[PBE] InTe-I: net magnetization = 0.00 μB per atom
[an optimally tuned hybrid (PBE-based)] LiInS2 (Pna21): tuned short-range exact-exchange admixture = 31.3 %, spatial spread of the Wannier orbital on which the hybrid functional is tuned = 2.12 Å²